Simulation summary

When Si_Hf in an MIM capacitor (monoclinic HfO₂(010) dielectric, W(110) electrodes, 5.6 extra O/nm²) (2.0 Å from the electrode's outer plane at interface 1, at a site bonded to 6 O, 9.4×10¹³ per cm²) is calculated with LAK (remark: one site in one model; includes another atom's leaving its site), the Bader electron transfer from the defect to the electrode is -0.54 and the Bader partial charge of Si is 2.28 e.
When substitutional F_O in the a-HfO₂-based stack between TiN(111) electrodes, O excess 5.2 nm⁻² (1.9 Å from the outermost electrode layer at interface 1, site with 1 Hf + 3 Ti nearest neighbours, areal density 8.6×10¹³ cm⁻²) is calculated with HSE06 (remark: one site in one model; the defect moves or rebonds away from this site; run without spin; unstable Bader basins), the Bader electron transfer from the defect to the electrode is 0.10 and the Bader partial charge of F is -0.85 e.
We ran HSE06 on interstitial C in a stack of orthorhombic Hf0.5Zr0.5O2 between TiN(111) electrodes with 5.6 more O per nm² (1.4 Å from the electrode's outer plane at interface 1, 6.3×10¹³ per cm²) (remark: one site in one model; the defect moves or rebonds away from this site; run without spin) and found that its Bader electron transfer from the defect to the electrode is -0.68 and its Bader partial charge of C is -2.04 e.
We ran HSE06 on O interstitial in a stack of monoclinic HfO₂(001) between two TaN(001) electrodes (d = 2.0 Å from the electrode's outermost plane, interface 2, 7.5×10¹³ cm^-2) (remark: one site in one model; unstable Bader basins) and found that its Bader electron transfer from the defect to the electrode is -0.61 and its Bader partial charge of O is -1.36 e.